{"formula": "ScPd2Ga", "sg": "P4/mmm", "xc": "DFT (PBEsol)", "Θ_D (elastic) [K]": 272.7}
{"formula": "NbRh2Zn", "sg": "I4/mmm", "xc": "DFT (PBEsol)", "Θ_D (elastic) [K]": 384.9}